Computed values

We ran r²SCAN+rVV10 on Ba4Fe2S4I5 in I4/m and found that its ΔEf is -1.78 eV/atom.
We ran DFT (r2SCAN) on Na2BaMg(PO4)2 in No. 147 and found that its ΔEf is -2.81 eV/atom.
When Co4Zn in No. 92 is calculated with DFT (r2SCAN), the ΔEf is 0.05 eV/atom.
When PtSnBr8 in P2 is calculated with vdW-DF-cx, the ΔEf is -0.41 eV/atom.
We ran r²SCAN+U on Rb2CuMnF6 in I4/mmm and found that its ΔEf is -2.72 eV/atom.
We ran DFT (r2SCAN) on Bi4CuCoO8 in P-4 and found that its ΔEf is -1.13 eV/atom.
When P2-sodium cobalt oxide is calculated with DFT (r2SCAN), the ΔEf is -1.57 eV/atom.
When La2O2Br in No. 63 is calculated with r²SCAN+rVV10, the ΔEf is -3.22 eV/atom.
We ran DFT (r2SCAN) on bismuth orthotantalate in No. 36 and found that its ΔEf is -2.41 eV/atom.
When Cs2PtTe2 in Cmcm is calculated with optB86b-vdW, the ΔEf is -0.77 eV/atom.
When PdICl in No. 29 is calculated with r²SCAN+rVV10, the ΔEf is -0.46 eV/atom.
We ran DFT (r2SCAN) on IrSi3 in P63mc and found that its ΔEf is 0.21 eV/atom.
We ran DFT (r2SCAN) on Ta2V3Co in No. 194 and found that its ΔEf is -0.17 eV/atom.
When SrCoPH in P4/nmm is calculated with DFT (r2SCAN), the ΔEf is -0.80 eV/atom.
We ran DFT-PBE on tungsten(IV) sulfide in No. 12 and found that its ΔEf is -0.66 eV/atom. In the lab, WS2 (P63/mmc) shows a formation enthalpy of -259.41 kJ/mol (298 K).
When YMgAu2 in No. 225 is calculated with DFT (r2SCAN), the ΔEf is -0.81 eV/atom.